Calculated properties

At the DFT-LDA level, trigonal Al2Ru3Ti in P-3m1, trigonal shows a compression modulus of 238 GPa.
According to AM05, rhombohedral Ag2Cl6NaSc in R3, rhombohedral has a ΔE_f of -1.52 eV/atom.
According to HSE06 hybrid DFT, trigonal CsI3K2 in P-3m1, trigonal has a calculated E_g (direct) of 4.802 eV.
According to DFT (PBEsol), cubic IrSbTi6 in Pm-3, cubic has a volume of 16.1 Å³ per atom.